Ga3Rh2Ca2 [No. 12] by r2SCAN → interband part of Im ε(ω) at a photon energy of 3 eV 13, interband part of Im ε(ω) at a photon energy of 5 eV 5.4
V5Mn4Fe [P4/mmm] by r2SCAN → interband part of Im ε(ω) at a photon energy of 0.5 eV 42, interband part of Im ε(ω) at a photon energy of 0.75 eV 33, interband part of Im ε(ω) at a photon energy of 1 eV 31, interband part of Im ε(ω) at a photon energy of 1.25 eV 21, interband part of Im ε(ω) at a photon energy of 1.5 eV 19, interband part of Im ε(ω) at a photon energy of 2 eV 19
MoB2 [No. 194] by r2SCAN → interband part of Im ε(ω) at a photon energy of 0.5 eV 37, interband part of Im ε(ω) at a photon energy of 0.75 eV 79, interband part of Im ε(ω) at a photon energy of 1 eV 42, interband part of Im ε(ω) at a photon energy of 1.25 eV 30, interband part of Im ε(ω) at a photon energy of 1.5 eV 21, interband part of Im ε(ω) at a photon energy of 2 eV 14
Pd8Ga2Te [Immm] by r2SCAN → interband part of Im ε(ω) at a photon energy of 3 eV 9.4, interband part of Im ε(ω) at a photon energy of 5 eV 6.2